Ga4O7Sr in C2/c, monoclinic, +1.5% uniaxial strain along [010] / r2SCAN+D3(BJ)-ATM (remark: without LO-TO splitting) / maximum zone-center phonon frequency (no LO-TO splitting) 825 cm⁻¹
Cs2F6NaRh in Fm-3m, cubic, +1.5% biaxial strain in the (001) plane / DFT-PBEsol (remark: without LO-TO splitting) / maximum zone-center phonon frequency (no LO-TO splitting) 507 cm⁻¹
ordered Ba0.5Ca0.5F in R-3m, rhombohedral, -0.8% uniaxial strain along [11-20] / DFT-PBEsol (remark: without LO-TO splitting) / maximum zone-center phonon frequency (no LO-TO splitting) 310 cm⁻¹
Ge4SiSn in Imm2, orthorhombic, at 4.5 GPa / DFT-r2SCAN (remark: without LO-TO splitting) / maximum zone-center phonon frequency (no LO-TO splitting) 399 cm⁻¹
Ba2Mg2Sb4Sr in C2/m, monoclinic, on the lattice of Ba2SrMg2As4 / DFT-r2SCAN (remark: without LO-TO splitting) / maximum zone-center phonon frequency (no LO-TO splitting) 303 cm⁻¹
Bi6Ga5In in P3m1, trigonal, -3% biaxial strain in the (0001) plane, other dimensions held / DFT-PBEsol (remark: without LO-TO splitting) / maximum zone-center phonon frequency (no LO-TO splitting) 191 cm⁻¹
BeMg3STe3 in R3m, rhombohedral / DFT-r2SCAN (remark: without LO-TO splitting) / maximum zone-center phonon frequency (no LO-TO splitting) 414 cm⁻¹
LaN4Zr3 in Pm-3m, cubic / DFT-PBEsol (remark: without LO-TO splitting) / maximum zone-center phonon frequency (no LO-TO splitting) 567 cm⁻¹
CaCuRuSi2 in I-4m2, tetragonal / DFT-PBEsol (remark: doubtful; without LO-TO splitting) / maximum zone-center phonon frequency (no LO-TO splitting) 394 cm⁻¹
NbPtAl2 in P4/mmm / DFT-PBEsol (remark: without LO-TO splitting) / maximum zone-center phonon frequency (no LO-TO splitting) 343 cm⁻¹
N4Ti4Zr in I4/m, tetragonal / DFT-r2SCAN (remark: without LO-TO splitting) / maximum zone-center phonon frequency (no LO-TO splitting) 567 cm⁻¹
AlAs3B2 in I-4m2, tetragonal, at 10 GPa / DFT-PBEsol (remark: without LO-TO splitting) / maximum zone-center phonon frequency (no LO-TO splitting) 701 cm⁻¹